Computed values

PBEsol on HSE06 geometries run on 4H-silicon carbide, (Be_Si–Ti_Si) defect complex, 4H polytype, charge 0, spin 1, on the hexagonal site of Si and the quasi-cubic site of Si, about Cs symmetry, nucleus: C with 1 Be at 1.79 Å, 2 Si at 1.85 Å and 1 Ti at 2.01 Å, 3.03 Å from the atom with the most spin finished: A_iso(¹³C) = 11.5 MHz, dipolar part of the ¹³C hyperfine interaction, (A∥ − A_iso)/2 = 8.64 MHz, atomic spin population (Voronoi partitioning) = 0.210 electrons